We ran SevenNet-0 (machine-learned potential) on cubic Mg3ZnO in Pm-3m, No. 221 and found that its aggregate compressional wave velocity V_P is 6.290 km/s, its transverse sound velocity v_t of the polycrystalline aggregate is 4.015 km/s and its θ_D from the mean sound velocity is 530.1 K.
When tetragonal Al4NSb3 in I-42m, No. 121 is calculated with r2SCAN-L, the mean atomic volume is 22.8 Å3/atom.
When tetragonal GaAl2As2Sb in I-4m2, No. 119 (+2.25% uniaxial strain along [100]) is calculated with evGW@r2SCAN, the computed lowest direct bandgap is 1.895 eV.
We ran PET-OMat-S (machine-learned potential) on tetragonal Y2RhNi in P4/mmm, No. 123 and found that its second-order elastic constant C44 is 32.03 GPa, its Poisson's ratio (Voigt–Reuss–Hill average) is 0.327, its aggregate compressional wave velocity V_P is 4.427 km/s, its transverse sound velocity v_t of the polycrystalline aggregate is 2.245 km/s and its θ_D from the mean sound velocity is 277.1 K.
We ran PET-MAD-S 1.6+D3(BJ) (machine-learned potential) on trigonal Ga2AlAs3 in P3m1, No. 156 (at 1 GPa) and found that its Tr(κ_L)/3 at 300 K is 36.70 W/(m K), its in-plane (⊥ c) lattice thermal conductivity at 300 K is 39.13 W/(m K), its lattice thermal conductivity κ_L along c at 300 K is 31.84 W/(m K) and its κ_l,avg (300 K, no isotope scattering) is 37.26 W/(m K).
When CuAgCoBr4 in I-4 (+3% uniaxial strain along [110], other dimensions held) is calculated with GGA-PBEsol, the computed band gap E_g is 0.50 eV.
We ran HSE on tetragonal La2CdO2 in I4/mmm, No. 139 and found that its computed band gap E_g is 0.00 eV.
When tetragonal Ti4C5 in I4/m, No. 87 (on the lattice of Ti4N5) is calculated with r²SCAN (remark: without LO-TO splitting), the top zone-centre optical mode is 689 1/cm.